First-principles data

When Cu₂CdTi₆ [Fmmm, No. 69] is calculated with MACE-MPA-0 (machine-learned potential) (remark: doubtful: the cell and its end members may not have kept one structure), the E_mix (ref. Ti₂Cd and Ti₂Cu, both I4/mmm) is 46.57 meV per atom.
We ran PET-OMAD-S (machine-learned potential) on diplatinum silicide (Pt₂Si) [I4/mmm, No. 139] ((100) biaxial strain, ε∥ = +2.4%, ε⊥ = 0) (remark: doubtful) and found that its strain energy Es is 24.28 meV per atom and its avg. in-plane stress (+ = tension) is 9.914 GPa.
We ran r2SCAN+D3(BJ) on Al₃Ga₅TeSe₇ [P3m1, No. 156] (remark: without LO-TO splitting) and found that its highest Γ-point phonon frequency is 459 cm-1.
We ran DFT-PBEsol on Rb4Na2PAs [P-6m2] and found that its enthalpy of formation is -0.28 eV/atom.
When Ti₃ZrHf₂N₆ [C2/m, No. 12] (at 3 GPa) is calculated with HSEsol+SOC, the calculated bandgap energy is 0.00 eV.
When Al₄NPSb₂ [Pm, No. 6] is calculated with DFT (LDA), the density of states within about 0.2 eV of the Fermi energy is 0.136 states/eV per atom.
When AlCuRu₂ [I4/mmm, No. 139] (lattice fixed to that of Pt₂CuAl) is calculated with DFT-PBEsol, the calculated bandgap energy is 0.00 eV.
When HgP₂ [Pna2₁, No. 33] is calculated with DFT-PBEsol, the polycrystalline transverse sound velocity is 2.244 km/s and the θD^el is 263.4 K.
When InCuNiHf [F4̄3m, No. 216] (-3% biaxial strain parallel to (001)) is calculated with PET-OMat-S (machine-learned potential) (remark: without LO-TO splitting), the highest Γ-point phonon frequency is 188 cm-1.
We ran BLYP on Zn₃PtMg₂ [R3̄m, No. 166] and found that its lowest optical phonon frequency at Γ (imaginary shown as negative) is 64.11 cm-1.
When TaW₄N₅ [P6̄m2, No. 187] is calculated with DFT-HSE06, the calculated bandgap energy is 0.00 eV.
We ran DFT-r2SCAN on Ag₅Au [P6̄2m, No. 189] and found that its product of resistivity and electron mean free path along the c direction is 10.03 10⁻¹⁶ Ω m².